Formula & Space group & System & Method & Result \\
\hline
Mn$_{4}$Ir$_{7}$Ge$_{6}$(110) slab & Im$\bar{3}$m, cubic & - & DFT (r2SCAN) & surface energy 1.69 J/m² \\
CaGa$_{2}$O$_{4}$ & P2$_{1}$, monoclinic & - & DFT (r2SCAN) & shear modulus 39 GPa; Young's modulus 95 GPa \\
Ti$_{3}$SiO(010) slab & Cmcm, orthorhombic & - & r2SCAN+rVV10 & surface energy 2.31 J/m² \\
Ta$_{2}$MoIr & Fm$\bar{3}$m, cubic & - & DFT (r2SCAN) & density 16.60 g/cm³; energy above competing phases 31 meV/atom; cohesive energy 7.61 eV/atom; states at Fermi level 0.69 per eV per atom \\
Zr$_{9}$SnO$_{20}$ & C2/m, monoclinic & - & DFT (r2SCAN) & shear modulus 98 GPa; Young's modulus 255 GPa \\
Ni$_{2}$As & Cmc2$_{1}$, orthorhombic & - & DFT (r2SCAN) & shear modulus 57 GPa; Young's modulus 154 GPa \\
ZrSi2-type HfSi$_{2}$ & - & dilute solid solution of bismuth & DFT (r2SCAN) & heat of solution of Bi 2.33 eV; heat of solution of Bi at saturation 2.33 eV; change of volume by one atom of Bi 14.3 Å³ \\
Hf3Zr2Al2Si2 & P21/c & (100) surface & DFT (r2SCAN) & surface energy 1.88 J/m² \\